Computed values

Within GAM, rhombohedral ordered Sc0.5Al0.5N [R-3m, No. 166] (at p = 2.5 GPa) is found to have a calculated band gap of 0.6 eV.
Within r2SCAN, tetragonal Cd2AsAt [I-42d, No. 122] is found to have an electron band mass of 0.07 m0.
Within PET-OMat-S (machine-learned potential), tetragonal ZrAl2Mn3 [P4/mmm, No. 123] (remark: doubtful: it relaxed to a cell whose proportions differ from the given one's by over 8%; without LO-TO splitting) is found to have an ω_max(Γ) of 300 1/cm.
tetragonal Pb3Hf2O7 [I4/mmm, No. 139] was studied in SevenNet-0 (machine-learned potential), where its softest optical mode frequency at q = 0 (negative if unstable) equals -107.8 1/cm.
Within PBEsol, hexagonal Sc2AsS [P63/mmc, No. 194] is found to have a resistivity ρ at 300 K of 23 μΩ·cm.
Within HISS, trigonal Zr2PdAu3Al2 [P3m1, No. 156] is found to have a D(E) averaged from about 0.2 eV below to about 0.2 eV above EF of 0.334 states/eV per atom.
tetragonal V4GaGe [P4/mmm, No. 123] (under biaxial strain of -1% in the (001) plane) was studied in HSE06, where its calculated band gap equals 0.0 eV.
Within LDA, Ti3Zr [P-6m2] (on the lattice of Sc3Zr) is found to have a D(E) averaged from about 0.2 eV below to about 0.2 eV above EF of 1.484 states/eV per atom and an average band velocity magnitude at EF of 1.952 10⁵ m/s.